Task: estimate the r2SCAN result for polar orthorhombic (Pca21) ZrO2 with Si on 6.25% of the cation sites (clamped to the polar phase's (001) plane at +1% biaxial strain, in its own lowest orientation, one quasi-random Zr30Si2O64 cell) (remark: not checked against measurements; the best-oriented polar phase is strongly distorted).
Answer: energy relative to the monoclinic film 45.7 meV per formula unit

Task: estimate the PBE0-D4//rev-vdW-DF2 result for solid Cu(C7H10)(C5F7O2) (C7H10 has SMILES C=C(C)C#CCC, C5F7O2 has SMILES O=C(C(F)=C([O-])C(F)(F)F)C(F)(F)F) (molecular crystal, space group P21/c, 4 formula units per primitive cell) (remark: the same calculation in rev-vdW-DF2 missed its lab check on differences between like compounds; melting and decomposition are ignored; this method overstates metal-organics' vapor pressures, on average over tenfold).
Answer: log10 of the vapor pressure in Pa (25 °C) 0.9, log10 of the vapor pressure in Pa (75 °C) 3.3, log10 of the vapor pressure in Pa (125 °C) 5.1 and sublimation temperature at a vapor pressure of 1 Torr 322 K

Q: What does harmonic transition-state theory on r²SCAN+rVV10//rev-vdW-DF2 give for the reaction SiBrN(CH3)2* → N(CH3)2* + SiBr* on Si-terminated tetragonal MoSi2(112) (remark: the same calculation in rev-vdW-DF2 missed its lab check on barriers; the surface itself rearranges)?
A: The log10 of the backward rate constant in s⁻¹ (300 °C, per site at unit coverages) is 10.6.

Task: estimate the HSE06 result for L21 AlNbNi$_{2}$ (remark: not checked against measurements; the lattice has imaginary phonons at 295 K in one or more functionals).
Answer: product ρλ of resistivity and mean free path (constant mean free path) 13.7 ×10⁻¹⁶ Ω m²

Task: estimate the r²SCAN+rVV10//rev-vdW-DF2 result for the reaction Cu(P(CH3)3)* → Cu* + P(CH3)3* on Al-terminated θ-CuAl2(001) precovered with 10.9 Al per nm² (1.46 nm² of surface per periodic cell) (remark: this method puts whole depositions too far uphill).
Answer: reaction energy (each species adsorbed separately) -0.02 eV

Task: estimate the scalar-relativistic CCSD(T) result for a free pair of neutral phosphorus and palladium atoms (lowest-lying state found, central collision (b = 0), energy in the centre-of-mass frame) (remark: not checked against measurements).
Answer: distance of closest approach (at 1 eV) 1.674 Å, distance of closest approach (at 3 eV) 1.595 Å, distance of closest approach (at 10 eV) 1.438 Å, distance of closest approach (at 30 eV) 1.237 Å, distance of closest approach (at 100 eV) 1.000 Å and distance of closest approach (at 300 eV) 0.783 Å

Q: What does HSE06-D3(BJ)//r²SCAN+rVV10 give for the etch step (*N)2GeF2 + H2O(g) → (*N)GeF2(OH) + *NH (H2O breaking the Ge-N back bond; once the site has reacted with 1 HF; Ge in place of the reacting Si atom; the site also has a dative bond to *NH2) on (0001)-oriented β-Si$_{3}$N$_{4}$ covered by NH$_{2}$ and NH species at respective areal densities of 6.0 and 6.0 per nm² (computational cell spanning 1.50 nm² in the surface plane) (remark: not checked against measurements)?
A: The adsorption energy before reaction (negative if bound) is -0.62 eV and the reaction energy (from the separated reactants to the product) is -0.22 eV.

Q: What does rev-vdW-DF2 give for solid Zn(tmeda)(C8H4F3O2S)2 (C8H4F3O2S has SMILES O=C(C=C([O-])C(F)(F)F)c1cccs1) (molecular crystal, space group P21/c, 4 formula units per primitive cell) (remark: this method missed its lab check on differences between like compounds)?
A: The change in zero-point energy on sublimation is -3.9 kJ/mol.